Calculated properties

Within r²SCAN+rVV10, tetragonal (P42/nmc) ZrO2 with Ga on 6.25% of the cation sites and F on 3.12% of the anion sites (stress-free, one quasi-random Zr30Ga2O62F2 cell) is found to have an effective coordination number of F of 3.1 and a mean interatomic distance from F to its bonded neighbors of 2.231 Å.
Within r²SCAN+rVV10, wurtzite AlN with Gd on 16.7% of the cation sites ((0001) film at +1% biaxial strain, one quasi-random Al40Gd8N48 cell) is found to have an effective coordination number of Al of 3.9, a mean interatomic distance from Al to its bonded neighbors of 1.917 Å, an effective coordination number of Gd of 4.1, a mean interatomic distance from Gd to its bonded neighbors of 2.249 Å, an effective coordination number of N of 3.6 and a mean interatomic distance from N to its bonded neighbors of 1.933 Å.
Within ωB97M-V//ωB97X-D3(BJ), dissociative electron ionisation of an isolated Fe(CO)4(OH2) molecule into Fe(CO)4⁺, neutral H2O and 2 outgoing electrons (remark: not checked against measurements; the double hybrid and the other functionals disagree; a ground state's spin is unsure) is found to have a 0 K thermochemical limit for the reaction of 7.30 eV.
Within ωB97M-V//PBE0-D3(BJ), the gas-phase reaction SnH3(SiH3) → SnH2 + SiH4 (remark: not checked against measurements) is found to have a one-step enthalpic barrier at 298 K of 143.0 kJ mol⁻¹, a single-step barrier height in Gibbs free energy at 298 K and 1 bar of 142 kJ mol⁻¹, a single-step barrier height in Gibbs free energy at 500 K and 1 bar of 142 kJ mol⁻¹ and a single-step barrier height in Gibbs free energy at 700 K and 1 bar of 143 kJ mol⁻¹.
the Langmuir–Hinshelwood step Al(CH3)3Cl* + Rh(PF3)2* → Rh(CH3)(PF3)2* + Al(CH3)2Cl* on Rh(211) was studied in r²SCAN+rVV10//rev-vdW-DF2 (remark: this method puts whole depositions too far uphill; a pose with a barely broken bond is lower; the slab's lower magnetic state isn't used), where its ΔEr (each adsorbed species calculated separately) equals -1.08 eV.
The reaction In* + 3 F* + TMEDA(g) → In vacancy + InF3(TMEDA)(g) (TMEDA = tetramethylethylenediamine) at a top In atom (originally bonded to 6 F) on InF3(01-12) facet (simulation cell with a 1.17 nm² cross-section parallel to the surface) was studied in ωB97M-V//r²SCAN+rVV10 (remark: not checked against measurements), where its overall reaction energy, normalized per atom removed equals 2.42 eV.
Interstitial N in α-gallium nitride (total magnetization (μB): 2 for q = +1, 1 for q = 0) was studied in DD-r²SCAN (remark: such values missed their lab check), where its E(q = +1, Req of q = 0) − E(q = +1, Req of q = +1) equals 1.05 eV, its Huang-Rhys parameter for charge state +1, from the relaxed geometry of charge state 0 equals 28, its effective mode energy in charge state +1, one-dimensional +1/0 configuration coordinate equals 34 meV, its E(q = 0, Req of q = +1) − E(q = 0, Req of q = 0) equals 0.89 eV, its Huang-Rhys parameter for charge state 0, from the relaxed geometry of charge state +1 equals 23 and its effective mode energy in charge state 0, one-dimensional +1/0 configuration coordinate equals 35 meV.
Adsorbed atomic F on the (111) surface of Cu in Fm-3m (unreconstructed, with the B step (close-packed, with a triangular microfacet), on the vicinal (332) surface with terraces 11.7 Å wide, one F per 7.6 Å of step, with F in the terrace's middle, in an hcp hollow, bonded to 3 Cu of the terrace) was studied in RPBE on rescaled PBEsol geometries (remark: not checked against measurements), where its energy relative to the most stable terrace site equals 0.03 eV.